tetragonal Ba₂SnZrO₆ (barium tin zirconium oxide) [P4/mmm, #123]
functional: PBE+D3(BJ)-ATM
electron effective mass m*: 0.31 m0

Hf3ZrS6Se2 [Pm]
functional: r2SCAN+rVV10
electron effective mass m*: 0.51 m0

CdSnMg2O4 [Imm2]
functional: mBJ
electron effective mass m*: 0.75 m0

tetragonal CSiO₄ [I4₁md, #109]
functional: r2SCAN
electron effective mass m*: 0.48 m0